Calculated properties

We ran DFT (r2SCAN) on the (1 0 0) BaZnP surface (space group C2/m) (11.4 Å film) and found that its ionisation energy is 3.1 eV. We ran hybrid DFT (HSE06) on a two-dimensional structure of W₂SeTe₃ (space group Cm) (2 layers) (remark: doubtful) and found that its ionisation energy is 4.7 eV.